First-principles data

Formula & Symmetry & System & Theory & HSE06+SOC band gap of the bands used (negative for band overlap) [eV] \\
\hline
sulvanite Cu3NbTe4 & P-43m & temperature: 600, bands: hse06, doping: 21 & r2SCAN's bands fitted to HSE06's (with spin-orbit coupling) & 1.40 \\